DFT results

## 3R-molybdenum disulfide, Fe interstitial defect (Feᵢ)
DD-RSH-CAM results
Fe–S nearest-neighbour bond length for charge +2: 2.40 angstrom
Fe–S nearest-neighbour bond length for charge +1: 2.39 angstrom